When a self-supporting (110) sphalerite-type GaN film (F-43m) containing 10 cation layers (indexed with a = 4.5 Å, b = 4.5 Å, c = 4.5 Å, (2×2) slab, each surface with 3 adsorbed HF per 57 Å²) is calculated with r²SCAN+rVV10 (remark: not checked against measurements), the mean bond length of F bound to 1 cation (at the surface) is 1.79 Å, the mean Bader charge of F bound to 1 cation (at the surface) is -0.75 e, the mean bond length of N bound to 3 cations (at the surface) is 1.86 Å, the mean Bader charge of N bound to 3 cations (at the surface) is -1.49 e, the mean bond length of NH bound to 3 cations (at the surface) is 1.94 Å and the mean Bader charge of NH bound to 3 cations (at the surface) is -1.03 e.